Simulation summary

Compound  Functional  Remark  Migration barrier along the step bottom, by hopping [eV]
single Ru adatom at a densely packed step edge of V(110)  r2SCAN+rVV10  this method missed its lab check on barriers; the program warned about an electronic state  0.442
Mn monomer at an A step (square microfacet) on Zn(0001)  RPBE  the same calculation in r2SCAN+rVV10 missed its lab check on barriers; the adatom is metastable, as it's lower once it enters or rearranges the surface  0.040
single Ta adatom at a densely packed step edge of Pt(100)  r2SCAN+rVV10  this method missed its lab check on barriers; the adatom is metastable, as it's lower once it enters or rearranges the surface  1.100